Within DFT (PBEsol), a substitutional gold impurity at the gallium site in CaZn2GaSi (I-4m2) (1 out of 5) is found to have a density of states within about 0.4 eV of the Fermi level of 0.273 states/eV per atom. Within PET-MAD-S 1.6 (machine-learned potential), the (10-10) surface plane of La3Rh2AgIn3 (P-62m) (19.6 Å slab) is found to have a surface energy of 1.08 J/m².